With r²SCAN + transition-state theory with a kT/h prefactor, we obtain for an ordinary bond between two C atoms close to where SiO2 meets the polar faces of 4H-SiC (interface model 4) (1.1 Å into the 4H-SiC from interface 1, the Si face, (0001), of 4H-SiC against SiO2, total charge 0, reaction: C-C + H2 → C-H + H-C) (remark: one path at one site in one model; not checked against measurements) a log10 of the zero-point-corrected forward rate per second (at 125 °C) of -32.1, a log10 of the zero-point-corrected forward rate per second (at 400 °C) of -13.5, a log10 of the zero-point-corrected reverse rate per second (at 125 °C) of -26.8 and a log10 of the zero-point-corrected reverse rate per second (at 400 °C) of -10.3.
Calculations on non-defect Si–Si bond near the interface of Si(001) covered by SiO2 (0.2 Å into the amorphous SiO2 from interface 2, total charge 0, reaction: Si-Si + HCl → Si-Cl + H-Si) with HISS + transition-state theory with a kT/h prefactor (remark: one path at one site in one model; an end point may not be fully relaxed; more than one step, with one saddle converged; not checked against measurements) yield a log10 of the zero-point-corrected forward rate per second (at 125 °C) of -22.8 and a log10 of the zero-point-corrected forward rate per second (at 400 °C) of -8.0.